Calculated properties

[r2SCAN] niobium metal (Nb) (Im-3m, no. 229), Ge on Nb's site at the top of the slip by 1/2[1-11] on (110): Bader charge of Ge (on the site nearest the fault plane) = -1.16 e, distance from Ge to its nearest atom (on the site nearest the fault plane) = 2.771 Å, Bader charge of Ge (far from the fault) = -1.13 e, distance from Ge to its nearest atom (far from the fault) = 2.857 Å, relaxation volume (far from the fault) = -3.7 Å³
[RPBE//r2SCAN+rVV10] clean (10-10) face of GaN in which one scandium atom occupies the nearest like surface site sharing no bond with the reaction site, reaction NH3(g) → NH2* + H* (dissociative adsorption; NH2 goes to the Ga atom and H to the N atom) at two bonded surface atoms (bare Ga and bare N), 1.32 nm² slab cell (remark: r2SCAN+rVV10 missed its lab check on barriers): transition-state energy (relative to the separated reactants) = -0.11 eV, reverse barrier = 2.04 eV